DFT-r2SCAN run on Zr-Cu-Zn compound Zr3Cu2Zn (space group Fd-3m) finished: unscreened plasma energy of free electrons = 2.33 eV, lowest plasmon = 16.24 eV, plasmonic quality −ε1/ε2 at 633 nm = 0.29, sunlight absorbed by an opaque piece = 36 %, daylight through a 10 nm film = 22 %, mean interband ε2 from 800 to 2500 nm = 53
DFT-r2SCAN run on Pt-Cu-Ga compound Pt4Cu3Ga (space group I4/mmm) finished: interband ε2 (3 eV) = 14, interband ε2 (5 eV) = 5.5